Simulation summary

| formula | symmetry | theory | volume per atom [Å³/atom] |
|---|---|---|---|
| TiMo | Imma | PET-MAD-S 1.6 (machine-learned potential) | 16 |